DFT results

CsHg2 (Fd-3m), Sn_{Hg} defect, 25% Sn
functional: WC
remark: doubtful
electronic density of states near the Fermi level (within about 0.4 eV): 0.481 states/eV per atom

NbWTe4 (P-6m2), Ta_{Nb} defect, 25% Ta
functional: SCAN
remark: doubtful: the cells may differ in a second way, such as a distortion that only some of them made, so their differences needn't come from the stated change
electronic density of states near the Fermi level (within about 0.4 eV): 0.412 states/eV per atom